compound, symmetry, system, theory, remark, result
MgScNO, P4/mmm, -, GGA-PBEsol, -, formation enthalpy -2.38 eV per atom
BaMnAs, #129, -, HSE06+D3(BJ), doubtful: it relaxed to a cell whose proportions differ from the given one's by over 8%, magnetization M 1.34 μB per atom
Mg3CdHg2Se6, C2/m, -, GGA-PBEsol, -, electron effective mass 0.16 m₀
ZnSbI, #63, -, r2SCAN+D3(BJ), -, calculated band-gap energy 0.81 eV
Cu₂ZnHfS₄, #121, "(001) biaxial strain, ε = +0.8%", PET-MAD-S 1.6+D3(BJ) (machine-learned potential), -, volume 19.4 Å3/atom
Na₂PdO₂, #36, -, GGA-PBEsol, -, volume 13.0 Å3/atom
Sc3Li2Zn, P4/mmm, -, HSE, -, incompressibility 46 GPa
TaRuIrRh, #47, -, GGA-PBEsol, -, density of states within about 0.2 eV of the Fermi energy 0.718 states/eV per atom; mean Fermi speed 4.927 10⁵ m/s; G_VRH 180.5 GPa; E_VRH 455.6 GPa; intraband plasma frequency ωp (isotropic average) 6.077 eV; direction-averaged ρλ 7.444 10⁻¹⁶ Ω m²